Simulation summary

MgSr in No. 221
functional: DFT-r2SCAN
density of states within about 0.2 eV of the Fermi level: 0.878 states/eV per atom
mean Fermi velocity: 5.235 10⁵ m/s
Drude plasma energy (mean over directions): 4.710 eV
resistivity times mean free path, ρλ (mean over directions): 14.32 10⁻¹⁶ Ω m²

PtSrAs in No. 109
functional: SCAN
density of states within about 0.2 eV of the Fermi level: 0.388 states/eV per atom
energy relative to the P63/mmc structure: 6.39 meV/atom

Hf2S in P63/mmc
functional: SCAN
remark: doubtful
density of states within about 0.2 eV of the Fermi level: 0.436 states/eV per atom

MoZnN₂ in No. 186
functional: AM05
density of states within about 0.2 eV of the Fermi level: 0.032 states/eV per atom

AlCuHf in No. 129
functional: DFT-r2SCAN
density of states within about 0.2 eV of the Fermi level: 0.612 states/eV per atom
Drude plasma energy (mean over directions): 4.395 eV
Drude plasma energy (in the basal plane): 4.946 eV
Drude plasma energy (along c): 3.003 eV
resistivity times mean free path, ρλ (mean over directions): 13.28 10⁻¹⁶ Ω m²
resistivity times mean free path, ρλ (in the basal plane): 10.66 10⁻¹⁶ Ω m²

Pb₂PtNi in No. 164
functional: DFT (LDA)
density of states within about 0.2 eV of the Fermi level: 0.456 states/eV per atom
mean Fermi velocity: 8.267 10⁵ m/s

AlHfTi₆ in No. 187, +0.5% isotropic strain within the (0001) plane
functional: mBEEF
density of states within about 0.2 eV of the Fermi level: 0.824 states/eV per atom
energy relative to the unstrained cell: -0.223 meV/atom
mean in-plane stress, positive in tension: 0.573 GPa

LaCo2B2 in I4/mmm, -3% biaxial strain in the (001) plane, other dimensions held
functional: DFT-PBEsol
density of states within about 0.2 eV of the Fermi level: 0.449 states/eV per atom
Drude plasma energy (mean over directions): 4.142 eV
Drude plasma energy (in the basal plane): 3.754 eV
Drude plasma energy (along c): 4.826 eV
resistivity times mean free path, ρλ (mean over directions): 12.45 10⁻¹⁶ Ω m²
resistivity times mean free path, ρλ (in the basal plane): 14.69 10⁻¹⁶ Ω m²

AlAg₂Y₃ in No. 123
functional: MN12-L
density of states within about 0.2 eV of the Fermi level: 0.640 states/eV per atom

AlYLaMg in No. 216
functional: N12-SX
density of states within about 0.2 eV of the Fermi level: 0.392 states/eV per atom
mean Fermi velocity: 4.870 10⁵ m/s

NiMo in No. 129, cell parameters taken from TaNi
functional: MS-B86bl
density of states within about 0.2 eV of the Fermi level: 1.379 states/eV per atom
mean Fermi velocity: 2.101 10⁵ m/s

TiWSi in No. 59, cell parameters taken from WMoSi
functional: DFT-r2SCAN
density of states within about 0.2 eV of the Fermi level: 0.509 states/eV per atom
Drude plasma energy (mean over directions): 3.165 eV
resistivity times mean free path, ρλ (mean over directions): 18.56 10⁻¹⁶ Ω m²

ordered W₀.₇₅Mo₀.₂₅ in No. 129, cell parameters taken from Ta₃Mo
functional: DFT-r2SCAN
remark: doubtful
density of states within about 0.2 eV of the Fermi level: 0.443 states/eV per atom

Pb₃SnC₂Ge₂ in No. 25, +0.8% isotropic strain within the (001) plane
functional: DFT-HSE06
density of states within about 0.2 eV of the Fermi level: 0.211 states/eV per atom
energy relative to the unstrained cell: 1.047 meV/atom
mean in-plane stress, positive in tension: 0.851 GPa

Cu₄TiAgPt₄ in No. 47
functional: optB88-vdW
density of states within about 0.2 eV of the Fermi level: 0.526 states/eV per atom

TiZr₃C in No. 221
functional: TM
density of states within about 0.2 eV of the Fermi level: 1.280 states/eV per atom

Nb₄Ti in No. 166
functional: DFT-HSE06
density of states within about 0.2 eV of the Fermi level: 1.067 states/eV per atom

ZrNbCGe in No. 187
functional: TM
density of states within about 0.2 eV of the Fermi level: 0.569 states/eV per atom

Ti2RhPtGa2 in P-6m2, +2.4% biaxial strain in the (0001) plane
functional: sX-LDA
density of states within about 0.2 eV of the Fermi level: 0.283 states/eV per atom

Ru₄Sr₂Ge₂AsP in No. 38, +1% isotropic strain within the (100) plane
functional: DFT-r2SCAN
density of states within about 0.2 eV of the Fermi level: 0.426 states/eV per atom
energy relative to the unstrained cell: 2.178 meV/atom
mean in-plane stress, positive in tension: 1.805 GPa

Hf₃Te₅Se in No. 146
functional: r2SCAN+rVV10
density of states within about 0.2 eV of the Fermi level: 0.105 states/eV per atom
shear modulus (Hill average): 20.75 GPa
Young's modulus (Hill average): 49.84 GPa
elastic constant C11: 88.17 GPa
elastic constant C12: 16.78 GPa
elastic constant C13: 8.71 GPa

NbTaHfC₃ in No. 44, uniaxial strain ∥ [100]: -0.5%
functional: DFT-HSE06
density of states within about 0.2 eV of the Fermi level: 0.245 states/eV per atom
energy relative to the unstrained cell: 0.457 meV/atom
uniaxial stress, positive in tension: -2.677 GPa

Nb3Au in Pm-3n, +1.5% biaxial strain in the (111) plane
functional: OFR2
density of states within about 0.2 eV of the Fermi level: 1.416 states/eV per atom
energy relative to the unstrained cell: 4.454 meV/atom
mean in-plane stress, positive in tension: 2.994 GPa

Al₆AgTi in No. 123, cell parameters taken from TiCuAl₆
functional: DFT (LDA)
density of states within about 0.2 eV of the Fermi level: 0.573 states/eV per atom